First-principles data

BLYP predicts that CsRbSnI<sub>6</sub> (cesium rubidium tin iodide) (space group #216) (remark: doubtful: the cell and its end members may not have kept one structure) has an energy of mixing from Cs2SnI6 and Rb2SnI6 in the Fm-3m structure of 0.654 meV/atom.